Calculated properties

tetragonal MnPtNi2 (space group P4/mmm, #123) was studied in PBEsol+DMFT, where its maximum long-time d-shell magnetic moment in the paramagnetic phase equals 3.672 μ_B and its maximum equal-time d-shell moment equals 3.815 μ_B.
Within PBEsol+DMFT, trigonal Cu2TiAs2 (space group P-3m1, #164) is found to have a maximum long-time d-shell magnetic moment in the paramagnetic phase of 0.132 μ_B, a maximum equal-time d-shell moment of 1.595 μ_B and a quasiparticle mass enhancement factor m*/m_b of 1.181.
tetragonal Mn2CoZn (space group P4mm, #99) (+0.75% biaxial strain parallel to (100)) was studied in PBEsol+DMFT, where its maximum long-time d-shell magnetic moment in the paramagnetic phase equals 3.536 μ_B and its maximum equal-time d-shell moment equals 3.674 μ_B.
orthorhombic ZrRhPtAu (space group Pmmm, #47) was studied in PBEsol+DMFT, where its maximum long-time d-shell magnetic moment in the paramagnetic phase equals 0.000 μ_B, its maximum equal-time d-shell moment equals 1.190 μ_B and its quasiparticle mass enhancement factor m*/m_b equals 1.016.
NbW2Au3 (space group P4/mmm) was studied in PBEsol+DMFT, where its maximum long-time d-shell magnetic moment in the paramagnetic phase equals 0.131 μ_B, its maximum equal-time d-shell moment equals 1.754 μ_B and its quasiparticle mass enhancement factor m*/m_b equals 1.034.
W2RuPt (space group I4/mmm) was studied in PBEsol+DMFT, where its maximum long-time d-shell magnetic moment in the paramagnetic phase equals 0.071 μ_B, its maximum equal-time d-shell moment equals 1.503 μ_B and its quasiparticle mass enhancement factor m*/m_b equals 1.040.
trigonal Sn2WMoTe8 (space group P3m1, #156) was studied in PBEsol+DMFT, where its maximum long-time d-shell magnetic moment in the paramagnetic phase equals 0.039 μ_B, its maximum equal-time d-shell moment equals 1.803 μ_B and its quasiparticle mass enhancement factor m*/m_b equals 1.005.
Within PBEsol+DMFT, tetragonal LuNi2B2C (space group I4/mmm, #139) is found to have a maximum long-time d-shell magnetic moment in the paramagnetic phase of 0.037 μ_B, a maximum equal-time d-shell moment of 1.049 μ_B and a quasiparticle mass enhancement factor m*/m_b of 1.168.
tetragonal Sc3CoIn2 (space group P4/mmm, #123) (+2.4% biaxial strain parallel to (110)) was studied in PBEsol+DMFT, where its maximum long-time d-shell magnetic moment in the paramagnetic phase equals 0.512 μ_B, its maximum equal-time d-shell moment equals 1.499 μ_B and its quasiparticle mass enhancement factor m*/m_b equals 1.336.
Within PBEsol+DMFT, Cs2AgAuTiS4 (space group C222) is found to have a maximum long-time d-shell magnetic moment in the paramagnetic phase of 0.000 μ_B and a maximum equal-time d-shell moment of 1.494 μ_B.
Within PBEsol+DMFT, trigonal ZrCo2P2 (space group P-3m1, #164) (at a pressure of 4.5 GPa) is found to have a maximum long-time d-shell magnetic moment in the paramagnetic phase of 0.141 μ_B, a maximum equal-time d-shell moment of 1.374 μ_B and a quasiparticle mass enhancement factor m*/m_b of 1.221.
Sc2RuNi (space group P4/mmm) (at 20 GPa) was studied in PBEsol+DMFT, where its maximum long-time d-shell magnetic moment in the paramagnetic phase equals 0.043 μ_B, its maximum equal-time d-shell moment equals 1.414 μ_B and its quasiparticle mass enhancement factor m*/m_b equals 1.067.